LAK on r2SCAN geometries gives an O atom (neighbours Ga at 1.90 Å (which has 5 O), In at 2.09 Å (6 O), In at 2.10 Å (5 O); 2.55 Å from the defect) at an O vacancy (charge +2; the missing O was bonded to 2 In and 1 Zn; nearest metals Zn at 2.1 Å, In at 2.2 Å, In at 2.4 Å, Ga at 3.1 Å and Ga at 3.4 Å) in amorphous InGaZnO4 (remark: such values missed their lab check; a learned potential made the glass) a ¹⁷O quadrupolar coupling constant C_Q of 3.90 MHz and a quadrupole asymmetry parameter η of 0.86. RPBE//r2SCAN+rVV10 predicts that the removal of one surface atom as AuBr(g) on initially bare Au(100), after adsorbing 8.9 Br per nm² (1.34 nm² cell) (remark: not checked against measurements; a rebuilt layer, which a real surface needn't reach; an upper bound) has a lowest removal energy found among the sites, with any ligands supplied by the surface of 0.83 eV. PW6B95-D3(BJ)//ωB97X-D3(BJ) predicts that the product complex of the gas-phase ligand exchange RhF6 + Al(CH3)2Cl → RhClF5 + Al(CH3)2F (quartet) (remark: not checked against measurements) has an enthalpy relative to the separated reactants at 298 K of -452.2 kJ/mol. rev-vdW-DF2 predicts that one Pt atom on free-standing monolayer 1H-TaS2 with O in place of one S of the upper face (where it lands from above) (remark: the same calculation in r2SCAN+rVV10 missed its lab check) has a height above the mid-plane of the sheet of 1.73 Å. HISS gives near-interfacial V_O defect containing 2 added H atoms, a-SiO<sub>2</sub> on a-InGaZnO<sub>4</sub> (a-InGaZnO<sub>4</sub> side of interface 1, d = 2.2 Å) (remark: one site in one model; one charge is only metastable; the glass itself may hold the carrier; the passivant doesn't stay bonded at the defect; includes a wider rearrangement of the stack; an unsure charge correction; the same calculation in HSE06 missed its lab check) a thermodynamic transition level ε(+4/+2) relative to the valence band maximum of amorphous InGaZnO<sub>4</sub> of 3.60 eV. LAK on r2SCAN geometries gives an In atom (bonded to 6 O; 3.90 Å from the defect) at interstitial H (charge -1; as H on metal; nearest metals In at 1.7 Å, In at 1.9 Å, In at 2.7 Å, In at 2.8 Å and In at 3.4 Å) in non-crystalline In-Zn oxide of metal composition In:Zn = 1:1 (remark: such values missed their lab check, which had only other elements; a learned potential made the glass; usually not the lowest form at this charge) a quadrupole coupling constant C_Q of ¹¹⁵In of -178 MHz. ωB97M-V/C-PCM//B3LYP-D4 predicts that the aqueous SiH(SiH<sub>3</sub>)<sub>2</sub>-SiH<sub>3</sub> + H2O reaction assisted by NH<sub>3</sub> (Si–Si cleavage in a cluster model of silicon) (3 extra explicit H2O, [etchant] = 1 M, associative pathway) (remark: this method missed its lab check) has a free energy of the pre-reaction complex with respect to the isolated reactants at 25 °C of 38.6 kJ/mol, a Gibbs energy of activation Δ‡G for TS1 measured from the isolated reactants (formation of the Si-O bond, 25 °C) of 84.8 kJ/mol, a Gibbs free energy at 25 °C of adduct intermediate Int1 referenced to the infinitely separated reactants of 74.0 kJ/mol, a Gibbs free energy ΔG at 25 °C of the second transition state, in which the Si–Si bond breaks, referenced to infinitely separated reactants of 105.8 kJ/mol, a ΔG of the second intermediate vs. separated reactants (bond broken, new group bound to the center, 25 °C) of 89.9 kJ/mol and a ΔG‡ for H transfer via TS3 measured from the separated reactants at 25 °C of 95.7 kJ/mol. CCSD(T)//ωB97X-D3(BJ) predicts that e + CF<sub>2</sub>ClBr → Cl + CF<sub>2</sub>Br+ + 2e (dissociative ionization, gas phase) has a thermochemical threshold E<sub>th</sub>(0 K) of 11.78 eV. PBEsol + Boltzmann transport with a constant mean free path gives orthorhombic Ba<sub>2</sub>Cu<sub>3</sub>P<sub>4</sub> [Ibam] (r2SCAN-optimized geometry with lattice parameters c < a < b) (remark: not checked against measurements) a three-axis-averaged transverse orbital Δρ/ρ(0) at Bℓ = 100 T nm (ℓ the mean free path) of 1.2 %, a three-axis-averaged transverse orbital Δρ/ρ(0) at Bℓ = 1000 T nm (ℓ the mean free path) of 28 %, an orbital contribution to the longitudinal magnetoresistance at Bλ = 100 T nm, averaged over x, y and z of 0.38 % and an orbital contribution to the longitudinal magnetoresistance at Bλ = 1000 T nm, averaged over x, y and z of 10 %. PBE0-D3(BJ)/SMD//B3LYP-D4 predicts that the aqueous cleavage of the Si-C bond of Si(OH)3-C≡CH (a cluster model of a low-k film, as made or after a plasma) by F⁻ (3 extra explicit H2O, [etchant] = 1 M, associative pathway) (remark: this method missed its lab check; B3LYP-D4 and ωB97M-V disagree, so the saddle may be misplaced) has an activation free energy at 25 °C (largest rise from the reactants or any earlier minimum) of 53.3 kJ/mol and a log10 of the reaction rate per bond in 1/s from the Eyring equation at 25 °C with 1 M etchant of 3.5. optB88-vdW//rev-vdW-DF2 gives the reaction H<sub>2</sub>O(a) → OH(a) + H(a) on IrSi(011), Si termination, b < a < c axis convention (remark: the same calculation in rev-vdW-DF2 missed its lab check) a forward activation barrier from the adsorbed reactant of 0.25 eV and an apparent activation energy relative to the gas-phase reactant of -0.43 eV. PBE0-D3(BJ)//ωB97X-D3(BJ) predicts that gaseous PtOCl2 (name: dichlorooxoplatinum) (remark: not checked against measurements; a ground state's spin is unsure; lacks the spin-orbit correction) has a VIE of 10.42 eV.